Calculated properties

| Compound | Symmetry | Case | experiment | Method | Remark | Result |
|---|---|---|---|---|---|---|
| alpha-cristobalite SiO₂ | P4₁2₁2 | (001) surface plane, 5.3 Å film | SiO2 (amorphous): electron affinity = 0.9 eV (300 K, approximate) | DFT-PBEsol | - | electron affinity (EA) 4.30 eV |
| Sn5Ge2Si3 | Imm2 | neutral Ge vacancy (site 2 of 2), 30-atom cell | - | r2SCAN+D3(BJ)-ATM | - | density of states N(E) averaged over approximately EF ± 0.4 eV 0.220 states/eV per atom |
| NiScMg | P4/mmm | (110) surface plane, 9.0 Å film | - | DFT-r2SCAN | - | average nearest-neighbor distance ⟨dNN⟩ 2.637 Å; film thickness (nucleus to nucleus) 6.961 Å; shortest interatomic distance 2.448 Å |
| CaB₂N₄H₁₆ | C2/m | B-site Cd, 1 in 6 | - | BEEF-vdW | - | net μ_spin per cell 1 μ_B; largest atomic spin magnetic moment 0.189 μ_B |
| NiSe2 | - | Br substituting for Se in a sheet, 3.12% Br | - | DFT-r2SCAN | - | net μ_spin per cell 1 μ_B; largest atomic spin magnetic moment 0.391 μ_B |
| IrNa₂O₄ | C2/m | (001) surface plane, 10.4 Å film | - | TASK | - | magnetic moment 0.14 μB/atom |
| AlAgYLa | P4mm | (110) surface plane, 5.0 Å film | - | DFT (LDA) | - | electron work function 3.18 eV |
| Au2SnSb | R3m | (11-20) surface, 8.3 Å film | - | HISS+SOC | - | calculated E_gap 0.00 eV |
| antifluorite Mg₂Ge | Fm-3m | Mg-site Ru, 1 in 32 | - | DFT-r2SCAN | doubtful | net μ_spin per cell 2 μ_B; largest atomic spin magnetic moment 1.498 μ_B |
| SnGa₄Pt₃Sr₂ | P-4m2 | neutral vacant Pt site (5-fold site), 30-atom cell | - | DFT-r2SCAN | - | average outward movement of the atoms coordinating the defect site -0.045 Å; maximum displacement of a host atom from its unrelaxed position 0.379 Å |
| AgRh₂Sc₃ | P4/mmm | (110) surface plane, 4.5 Å film | - | r2SCAN+D3(BJ)-ATM | doubtful | density of states N(E) averaged over approximately EF ± 0.2 eV 0.726 states/eV per atom |
| SrCaGe | P31m | Ta substituting for Sr, 1 in 9 | - | DFT-r2SCAN | - | unit-cell edge length a 8.029 Å; lattice constant c 4.874 Å; mean distance between the dopant and its 15 nearest neighbours 3.675 Å; volume change per atom -1.494 % |